crystal & space group & method & remark & net moment [μB/atom] \\
\hline
ThSc$_{4}$ & Cmmm, No. 65 & DFT (r2SCAN) & - & 0.00 \\
YAg & Pm-3m & r2SCAN+rVV10 & - & 0.00 \\
FeIr$_{5}$ & C2/m, No. 12 & DFT (r2SCAN) & - & 0.00 \\
YBi$_{2}$O$_{4}$Br & P4/mmm, No. 123 & r2SCAN+rVV10 & - & 0.00 \\
BiGaO$_{3}$ & Pcca, No. 54 & hybrid DFT (HSE06) & - & 0.00 \\
HfBi & Cmcm, No. 63 & vdW-DF3-opt2 & - & 0.00 \\
PrCd$_{3}$P$_{3}$ & P6$_{3}$/mmc, No. 194 & hybrid DFT (HSE06) & 4f moments left out & 0.00 \\
Ba$_{3}$SnN & P2$_{1}$/c, No. 14 & hybrid DFT (HSE06) & - & 0.00 \\
TmFe5B2 & Immm & DFT (r2SCAN) & 4f moments left out & 1.33 \\
Sc$_{4}$GeTe$_{3}$ & P2/c, No. 13 & DFT (r2SCAN) & - & 0.00 \\
rock-salt MgO & - & r2SCAN+U+rVV10 & - & 0.00 \\
V$_{2}$C & P$\bar{3}$1m, No. 162 & DFT (r2SCAN) & - & 0.00 \\